wurtzite GaP (#186), (10-10) surface, 10.0 Å thick layer / DFT-PBE (remark: doubtful: it includes the strain energy of another functional's geometry) / specific surface energy 0.63 J/m2; vs expt.: GaP (F-43m): surface energy 2 J/m² (single crystal, (111) face, indentation bend fracture)
PbCdSSe (R3m), (11-20) surface, 6.1 Å film / vdW-DF-cx (remark: doubtful: it includes the strain energy of another functional's geometry) / specific surface energy 0.61 J/m2